At the DFT (r2SCAN) level, Si grain-boundary diffusion in fcc Cu along the Σ5 (210)[001] symmetric tilt boundary (remark: this method missed its lab check) shows a segregation energy relative to the most stable site in bulk Cu (negative = favourable) of -0.38 eV.